As measured, GeSe2 (P21/c) has a band gap of 2.5 eV (crystalline).
Q: What does HSE06 give for GeSe$_2$ (Fd$\bar{3}$m, cubic)?
A: The theoretical least direct gap is 0.43 eV.

Task: estimate the HSE06 result for Ga$_4$GeAs$_2$Te (I$\bar{4}$2m, tetragonal).
Answer: theoretical least direct gap 1.01 eV

When LiGaGe2Se6 (Fdd2) is measured, the band gap is 2.64 eV. When LiGaGe2Se6 (orthorhombic, Fdd2) is measured, the density is 4.384 g/cm³ (93 K, X-ray density).
Q: What does HSEsol give for LiGaGe2Se6 (Cc)?
A: The theoretical least direct gap is 2.33 eV, the theoretical band gap with spin-orbit coupling is 2.26 eV, the density is 4.43 g/cm³ and the energy above competing phases is 9 meV/atom.

Task: estimate the r2SCAN+U result for KNi$_3$(PO$_4$)(P$_2$O$_7$) (P2$_1$/c, monoclinic).
Answer: theoretical least direct gap 4.15 eV